First-principles data

Q: What does transition-state theory on r²SCAN+rVV10 give for the reaction [C2H2N3]* + MoO2Cl2 → Cl* + [C2H2N3]MoO2Cl* at a full inhibitor layer of 1,2,4-triazole (bound by triazole → C2H2N3* + ½ H2; 5.6 per nm²), less one molecule per cell, on clean (100)-oriented TiN surface (1.78 nm² cell, gas at 10 Pa) (remark: not checked against measurements; in the adsorbed product the ligand only bridges to the surface; with estimated vibrations)?
A: The log10 of the rate constant of the reverse reaction in s⁻¹ at 400 °C is -1.0.

Q: What does transition-state theory on r²SCAN+rVV10 give for the reaction MoO2Cl2 → MoOCl2* + O* at a full inhibitor layer of butylamine (bound by BuNH2 → C4H10N* + ½ H2; 5.9 per nm²), less one molecule per cell, on bare Mo(110) (1.54 nm² cell, gas at 10 Pa) (remark: not checked against measurements; from a constrained structure, not a true saddle; other bonds change too; the top may be a constrained point on the way into the layer; with estimated vibrations)?
A: The log10 of the rate constant of the reverse reaction in s⁻¹ at 400 °C is -14.5.

Q: What does transition-state theory on optB88-vdW//r²SCAN+rVV10 give for the reaction [C4H9O3P]H* + Hf(NEtMe)4 → [C4H9O3P]Hf(NEtMe)3* + HNEtMe (Hf(NEtMe)4 = tetrakis(ethylmethylamido)hafnium) at a full inhibitor layer of butylphosphonic acid (bound by BuPO3H2 → PC4H10O3* + ½ H2; 5.4 per nm²), less one molecule per cell, on Cu (111), bare (1.48 nm² cell, gas at 10 Pa) (remark: not checked against measurements; a chelated product may be lower; a product has no bond to the surface, and might desorb; an unconfirmed saddle; the reference layer relaxed to a lower form; with estimated vibrations)?
A: The log10 of the rate constant of the reverse reaction in s⁻¹ at 250 °C is 1.0.

Q: What does transition-state theory on rev-vdW-DF2//r²SCAN+rVV10 give for the reaction F* + BuSH → SBu* + HF (BuSH = butanethiol) on fluorine-functionalized amorphous HfO2 at a coverage of 6.7 F/nm² (1.19 nm² cell, gas at 10 Pa) (remark: this method missed its lab check on sticking probabilities; one patch of a glass that a learned potential made; other bonds change too; the slab has a lower form)?
A: The log10 of the rate constant of the reverse reaction in s⁻¹ at 250 °C is 6.7.

Q: What does transition-state theory on rev-vdW-DF2//r²SCAN+rVV10 give for the reaction RuCp2 → C10H9Ru* + H* (by C-H scission; RuCp2 = bis(cyclopentadienyl)ruthenium) on W (110), bare (1.13 nm² cell, gas at 10 Pa) (remark: this method missed its lab check on sticking probabilities; crowded by its periodic images; with estimated vibrations)?
A: The log10 of the rate constant of the reverse reaction in s⁻¹ at 250 °C is 4.1 and the lg of the reactive collision probability at the surface at 250 °C is 0.0.

Q: What does transition-state theory on optB88-vdW//r²SCAN+rVV10 give for the reaction Hf(NO3)4 → HfN4O12* (with its ring open) at a full inhibitor layer of (dimethylamino)trimethylsilane (bound by SiMe3(NMe2) → SiC5H14N* + ½ H2; 1.9 per nm²) on Ru (0001), bare (1.57 nm² cell, gas at 10 Pa) (remark: not checked against measurements; from a constrained structure, not a true saddle; other bonds change too; the inhibitors move aside, over an unknown barrier; the rate leaves out the wait in a deeper state, so may be far too fast; the top may be a constrained point on the way into the layer; with estimated vibrations)?
A: The log10 of the rate constant of the reverse reaction in s⁻¹ at 250 °C is -19.7 and the lg of the reactive collision probability at the surface at 250 °C is 0.0.

Task: estimate the transition-state theory on optB88-vdW//r²SCAN+rVV10 result for the reaction MoCl5 → MoCl4* + Cl* at a full inhibitor layer of 3-hexyne (bound by hexyne + H* → C6H11*; 2.7 per nm²) on native oxide of molybdenum, modeled as amorphous MoO3 with 4.1 OH per nm² (1.46 nm² cell, gas at 10 Pa) (remark: not checked against measurements; a product has no bond to the surface, and might desorb; a surface atom is drawn up, over an unknown barrier; an unconfirmed saddle; may be too low, as electrons probably enter the slab's coarsely sampled conduction band; one patch of a glass that a learned potential made; with estimated vibrations).
Answer: log10 of the rate constant of the reverse reaction in s⁻¹ at 400 °C 7.1

Task: estimate the transition-state theory on HSE06-D3(BJ)//r²SCAN+rVV10 result for the reaction O-H* + HfCl4 → O-HfCl3* + HCl on amorphous InGaZnO4 with 6.9 OH/nm² (1.16 nm² cell, gas at 10 Pa) (remark: r2SCAN+rVV10 missed its lab check on sticking probabilities; one patch of a glass that a learned potential made; the slab has a lower form).
Answer: log10 of the rate constant of the reverse reaction in s⁻¹ at 250 °C 10.8 and lg of the reactive collision probability at the surface at 250 °C 0.0

Q: What does transition-state theory on HSE06-D3(BJ)//r²SCAN+rVV10 give for the reaction O-H* + MoCl5 → O-MoCl4* + HCl on α-cristobalite SiO2(101) with 4.9 single silanols per nm² (1.63 nm² cell, gas at 10 Pa) (remark: r2SCAN+rVV10 missed its lab check on sticking probabilities; a higher saddle may lie on the way)?
A: The log10 of the rate constant of the reverse reaction in s⁻¹ at 250 °C is 12.6 and the lg of the reactive collision probability at the surface at 250 °C is 0.0.

Q: What does transition-state theory on ωB97M-V//r²SCAN+rVV10 give for the reaction N-H* + Mo(NMe2)4 → N-Mo(NMe2)3* + HNMe2 (Mo(NMe2)4 = tetrakis(dimethylamido)molybdenum) on amorphous Si3N4 with 4.3 NH2 and 4.3 NH per nm² (1.16 nm² cell, gas at 10 Pa) (remark: r2SCAN+rVV10 missed its lab check on sticking probabilities; a structure isn't fully relaxed; its edge-sharing tetrahedra may be unusually reactive; one patch of a glass that a learned potential made; the slab has a lower form)?
A: The log10 of the rate constant of the reverse reaction in s⁻¹ at 250 °C is 10.9.

Q: What does transition-state theory on r²SCAN+rVV10 give for the reaction C6H11O* + H2O → C6H12O + OH* at a full inhibitor layer of 3-hexyne (bound by hexyne + H* → C6H11*; 2.8 per nm²) on Cu2O(100) with 5.6 bridging OH per nm² (a model of copper's native oxide) (1.43 nm² cell, gas at 10 Pa) (remark: this method missed its lab check on layers' densities and losses; the reference surface relaxed to a lower form)?
A: The log10 of the rate constant of the reverse reaction in s⁻¹ at 250 °C is 11.4 and the lg of the reactive collision probability at the surface at 250 °C is -7.3.

Task: estimate the transition-state theory on rev-vdW-DF2//r²SCAN+rVV10 result for the reaction O-H* + Mo(NMe2)4 → O-Mo(NMe2)3* + HNMe2 (Mo(NMe2)4 = tetrakis(dimethylamido)molybdenum) on amorphous TiO2 with 4.1 OH/nm² (1.46 nm² cell, gas at 10 Pa) (remark: this method missed its lab check on sticking probabilities; a lower path may exist; one patch of a glass that a learned potential made).
Answer: log10 of the rate constant of the reverse reaction in s⁻¹ at 250 °C 5.7 and lg of the reactive collision probability at the surface at 250 °C 0.0